Calculated properties

formula & case & theory & remark & result \\
\hline
gaseous InF(NH2) & name: amidofluoroindium & binary-encounter-Bethe (BEB) theory on G0W0 levels//ωB97X-D3(BJ) & not checked against measurements & total electron ionization cross section at 70 eV 8.24 Å²; total electron ionization cross section at 100 eV 8.37 Å²; total electron ionization cross section at 200 eV 7.21 Å²; total electron ionization cross section at 500 eV 4.59 Å²; total electron ionization cross section at 1000 eV 2.89 Å² \\
gaseous CuCl(SMe2) & name: chloro(dimethyl sulfide)copper & binary-encounter-Bethe (BEB) theory on G0W0 levels//ωB97X-D3(BJ) & not checked against measurements & total electron ionization cross section at 70 eV 16.0 Å²; total electron ionization cross section at 100 eV 16.1 Å²; total electron ionization cross section at 200 eV 13.7 Å²; total electron ionization cross section at 500 eV 8.68 Å²; total electron ionization cross section at 1000 eV 5.46 Å² \\
gaseous MnO & name: manganese monoxide & binary-encounter-Bethe (BEB) theory on Hartree-Fock orbitals with an ωB97M-V threshold & not checked against measurements; its ionization threshold is unsure & total electron ionization cross section at 70 eV 5.14 Å²; total electron ionization cross section at 100 eV 5.12 Å² \\
gaseous Ge(SH)2 & name: bis(sulfanyl)germanium & binary-encounter-Bethe (BEB) theory on G0W0 levels//ωB97X-D3(BJ) & not checked against measurements & total electron ionization cross section at 70 eV 12.5 Å²; total electron ionization cross section at 100 eV 11.4 Å²; total electron ionization cross section at 200 eV 8.34 Å²; total electron ionization cross section at 500 eV 4.58 Å²; total electron ionization cross section at 1000 eV 2.70 Å² \\
gaseous SiF2(OSiH3) & name: difluoro(siloxo)silicon & binary-encounter-Bethe (BEB) theory on G0W0 levels//ωB97X-D3(BJ) & not checked against measurements & total electron ionization cross section at 70 eV 9.87 Å²; total electron ionization cross section at 100 eV 9.99 Å²; total electron ionization cross section at 200 eV 8.42 Å²; total electron ionization cross section at 500 eV 5.20 Å²; total electron ionization cross section at 1000 eV 3.22 Å² \\
gaseous NbBr2 & name: niobium dibromide & binary-encounter-Bethe (BEB) theory on G0W0 levels//ωB97X-D3(BJ) & not checked against measurements & total electron ionization cross section at 70 eV 14.2 Å²; total electron ionization cross section at 100 eV 13.2 Å²; total electron ionization cross section at 200 eV 9.93 Å²; total electron ionization cross section at 500 eV 5.60 Å²; total electron ionization cross section at 1000 eV 3.34 Å² \\
gaseous GeMe3(CH2Ph) & name: (benzyl)trimethylgermane & binary-encounter-Bethe (BEB) theory on G0W0 levels//ωB97X-D3(BJ) & not checked against measurements & total electron ionization cross section at 70 eV 30.8 Å²; total electron ionization cross section at 100 eV 29.5 Å²; total electron ionization cross section at 200 eV 22.9 Å²; total electron ionization cross section at 500 eV 13.2 Å²; total electron ionization cross section at 1000 eV 7.92 Å² \\
gaseous IrCl(CO) & name: carbonylchloroiridium & binary-encounter-Bethe (BEB) theory on G0W0 levels//ωB97X-D3(BJ) & not checked against measurements & total electron ionization cross section at 70 eV 12.8 Å²; total electron ionization cross section at 100 eV 12.5 Å²; total electron ionization cross section at 200 eV 10.1 Å²; total electron ionization cross section at 500 eV 6.02 Å²; total electron ionization cross section at 1000 eV 3.67 Å² \\
gaseous Ge(OH)(iPr-amd) & name: (N,N'-diisopropylacetamidinato)(hydroxo)germanium & binary-encounter-Bethe (BEB) theory on G0W0 levels//ωB97X-D3(BJ) & not checked against measurements & total electron ionization cross section at 70 eV 32.6 Å²; total electron ionization cross section at 100 eV 31.7 Å²; total electron ionization cross section at 200 eV 25.1 Å²; total electron ionization cross section at 500 eV 14.7 Å²; total electron ionization cross section at 1000 eV 8.89 Å² \\
gaseous VI2 & name: vanadium diiodide & binary-encounter-Bethe (BEB) theory on G0W0 levels//ωB97X-D3(BJ) & not checked against measurements & total electron ionization cross section at 70 eV 14.5 Å²; total electron ionization cross section at 100 eV 13.4 Å²; total electron ionization cross section at 200 eV 10.1 Å²; total electron ionization cross section at 500 eV 5.74 Å²; total electron ionization cross section at 1000 eV 3.44 Å² \\
gaseous Se(OiPr)2 & name: diisopropoxoselenium & binary-encounter-Bethe (BEB) theory on G0W0 levels//ωB97X-D3(BJ) & not checked against measurements & total electron ionization cross section at 70 eV 25.1 Å²; total electron ionization cross section at 100 eV 24.5 Å²; total electron ionization cross section at 200 eV 19.5 Å²; total electron ionization cross section at 500 eV 11.5 Å²; total electron ionization cross section at 1000 eV 6.95 Å² \\
gaseous PCl2(NEtMe) & name: dichloro(ethylmethylamino)phosphine & binary-encounter-Bethe (BEB) theory on G0W0 levels//ωB97X-D3(BJ) & not checked against measurements & total electron ionization cross section at 70 eV 21.4 Å²; total electron ionization cross section at 100 eV 20.6 Å²; total electron ionization cross section at 200 eV 16.0 Å²; total electron ionization cross section at 500 eV 9.20 Å²; total electron ionization cross section at 1000 eV 5.53 Å² \\